Simulation summary

## HoCu4Cd [F-43m]
r2SCAN meta-GGA results
C11: 178 GPa
C12: 86.9 GPa
C44: 62.9 GPa

## Zr2Pt2InSb [I-42d, no. 122]
r2SCAN meta-GGA results
C11: 219 GPa
C12: 104 GPa
C13: 104 GPa
C33: 216 GPa
C44: 71.8 GPa
C66: 72.1 GPa

## Fe2Sb3As [Pm, no. 6]
r2SCAN meta-GGA results
C11: 167 GPa
C12: 70.6 GPa
C13: 62.1 GPa
C22: 87.5 GPa
C23: 28.1 GPa
C33: 204 GPa

## La3Au4Al2 [C2/m, no. 12]
r2SCAN meta-GGA results
C11: 93.4 GPa
C12: 72.8 GPa
C13: 67.4 GPa
C22: 143 GPa
C23: 65.7 GPa
C33: 107 GPa